Computed values

Crystal; Space group; Method; Shortest Mg–Au bond length [Å]; Shortest Mg–Ag bond length [Å]
Mg4AgAu; C2/m, no. 12; DFT (r2SCAN); 2.81; 2.85